First-principles data

1. elementary step AlH(CH₃)₂* → AlH(CH₃)* + CH₃* on the Al/Rh termination of RhAl(110) in the presence of 15.8 preadsorbed Rh atoms/nm², 1.01 nm² cell: r²SCAN+rVV10//rev-vdW-DF2 (remark: the same calculation in rev-vdW-DF2 missed its lab check on clean surfaces' barriers; a bond is so stretched that an adsorbate may be little more than its pieces; a pose with a barely broken bond is lower; an adsorbed state may be short-lived; the barrier may be far too high, as the top wasn't joined to the reactant; no saddle, as the path falls straight to the products) energy of the proposed path's top above the separately adsorbed products 0.83 eV
2. one O atom on free-standing monolayer h-BN, four-atom hole around one N (that N and its three neighbours removed): rev-vdW-DF2 on r²SCAN+rVV10 geometries (remark: r2SCAN+rVV10 missed the one such barrier measured; bonds of the sheet break open; only between two bound sites, not for getting free; leaving the opening costs more; partly strain, at r2SCAN+rVV10's lattice constant; this method shows no barrier at that structure) barrier to pass through the sheet from its deepest site -0.04 eV